First-principles data

Within LDA, In4GaAs5 [I4/m] (remark: doubtful: it includes the strain energy of another functional's geometry) is found to have an enthalpy of formation of -0.06 eV atom⁻¹. Within BEEF-vdW, copper on the arsenic site in Ag$_{3}$AsO$_{4}$ [P$\bar{4}$3n, cubic] (1/4 substitution) is found to have a density of states N(E) averaged over approximately E$_{F}$ ± 0.4 eV of 0.601 states/eV per atom, a net magnetic moment of the simulation cell (spin only) of 0.002 Bohr magnetons and a largest atomic spin magnetic moment of 0.001 Bohr magnetons. Within LDA, W substituting for As (3-fold site) in As2Se3 [C2/m] (1 in 12) (remark: doubtful: the moment doesn't fit the electron count, so bands are partly filled on this k-mesh) is found to have a net magnetic moment of the simulation cell (spin only) of 2.326 Bohr magnetons and a largest atomic spin magnetic moment of 1.147 Bohr magnetons. NaVF4 [P21/c] was studied in HSE06, where its enthalpy of formation equals -3.26 eV atom⁻¹. Ta$_{2}$Co$_{5}$NiAl$_{4}$ [I4/mmm, tetragonal] was studied in MACE-MPA-0 (machine-learned potential), where its compression modulus equals 191 GPa. Nb$_{6}$WMo$_{5}$(001) [Immm, orthorhombic] (film thickness 13.6 Å) was studied in LDA, where its density of states N(E) averaged over approximately E$_{F}$ ± 0.2 eV equals 0.871 states/eV per atom. Rb2UO4 [I4/mmm] was studied in TASK, where its theoretical band-gap energy equals 2.39 eV. Within DSH, Na$_{2}$ZrGe$_{2}$SO$_{6}$ [P1, triclinic] (well-separated dopants) is found to have a theoretical largest E$_{g}$ near the Fermi energy of 6.309 eV and a theoretical energy separation between the highest filled and lowest empty states of 6.309 eV. Within r2SCAN+SOC, Zn substituting for Ga in Zr3GaN2 [P63/mmc] (1 in 6) is found to have a density of states N(E) averaged over approximately E$_{F}$ ± 0.4 eV of 0.444 states/eV per atom. A nanosheet of YHBrI [P$\bar{3}$m1, trigonal] (number of layers: 3) was studied in HSE06+D3, where its electron effective mass m* equals 1.15 m_0. A nanosheet of VOF$_{3}$ [Cmc2$_{1}$, orthorhombic] (1L nanosheet) was studied in HSE06+D3, where its CBM depth below vacuum equals 6.27 eV. Hafnium on the zirconium site in Zr$_{2}$AuGe$_{2}$ [P4/mbm, tetragonal] (1/12 substitution) was studied in optB88-vdW, where its density of states N(E) averaged over approximately E$_{F}$ ± 0.4 eV equals 0.421 states/eV per atom.